DFT results

compound & symmetry & case & method & result \\
\hline
LiAl3V2S8 & Imm2 & - & hybrid DFT (HSE06) & calculated energy gap 1.60 eV \\
Cs5Tl3Ni8Cr12O48 & #1 & - & r²SCAN+U & shear modulus of elasticity 36 GPa; elastic modulus 89 GPa \\
NH4GeBO4 & Pna21 & - & DFT (r2SCAN) & bulk modulus K 76 GPa \\
BaCoN & #62 & - & DFT (r2SCAN) & largest site-resolved magnetic moment 1.54 Bohr magnetons; magnetic polarization J 0.00 T \\
Cs2RbBaBi4O12 & #123 & - & r²SCAN+rVV10 & density ρ 8.04 g cm⁻³; E_compound − E_competing phases 25 meV per atom; E_coh per atom 3.94 eV atom⁻¹; N(E_F) 0.05 per eV per atom \\
Ag2MgGeTe4 & #121 & temperature: 300 & r²SCAN+rVV10 & κ_L along the highest-κ direction at 300 K (r2SCAN, BTE) 1.00 W/(m K); mean κ_lat at 300 K with no phonon–isotope scattering (r2SCAN phonon BTE) 0.90 W/(m K); 4-phonon to total scattering rate ratio for heat-carrying modes (phonon BTE, r2SCAN, 300 K) 27.0 %; phonon mean free path at 50% cumulative lattice thermal conductivity at 300 K (BTE, r2SCAN) 10.6 nm; r2SCAN-BTE κ_l ∥ a at 300 K 1.00 W/(m K); lattice contribution to the thermal conductivity along b at 300 K (Boltzmann transport, r2SCAN meta-GGA) 1.00 W/(m K) \\
MgCu2Si2 (112) surface & #139 & - & DFT (PBEsol) & electron work function 4.65 eV \\
MgPdBe4 & F-43m & - & DFT (r2SCAN) & density ρ 4.48 g cm⁻³; E_compound − E_competing phases -17 meV per atom; E_coh per atom 3.83 eV atom⁻¹; N(E_F) 0.11 per eV per atom \\